Q: What does PET-OMAD-S (machine-learned potential) give for SrHfPt2 (Amm2, No. 38)?
A: The Voigt–Reuss–Hill shear modulus is 29.62 GPa, the VRH-averaged elastic modulus E is 76.44 GPa, the Poisson's ratio (Hill) is 0.290, the longitudinal wave speed cL in a polycrystal is 2.811 km s⁻¹, the isotropic aggregate VS is 1.528 km s⁻¹ and the θD from elastic constants is 182.6 K.

Q: What does PBE give for Cd2SSe (P4/mmm)?
A: The Voigt–Reuss–Hill shear modulus is 30.57 GPa, the VRH-averaged elastic modulus E is 79.40 GPa, the Poisson's ratio (Hill) is 0.299, the longitudinal wave speed cL in a polycrystal is 4.129 km s⁻¹, the isotropic aggregate VS is 2.212 km s⁻¹ and the θD from elastic constants is 261.2 K.

Task: estimate the MACE-MPA-0 (machine-learned potential) result for NaTa2O5 (Cmmm, No. 65).
Answer: Voigt–Reuss–Hill shear modulus 63.65 GPa, VRH-averaged elastic modulus E 170.3 GPa, frequency of the highest optical mode at Γ in the computed cell 623.7 cm⁻¹, Poisson's ratio (Hill) 0.338, longitudinal wave speed cL in a polycrystal 5.817 km s⁻¹ and isotropic aggregate VS 2.880 km s⁻¹

Q: What does MACE-MPA-0 (machine-learned potential) give for LuYO3 (P3m1, No. 156)?
A: The Voigt–Reuss–Hill shear modulus is 49.01 GPa, the VRH-averaged elastic modulus E is 133.0 GPa, the elastic stiffness coefficient c11 is 263.8 GPa, the elastic stiffness coefficient c12 is 148.3 GPa, the elastic stiffness coefficient c13 is 104.1 GPa and the elastic stiffness coefficient c33 is 191.9 GPa.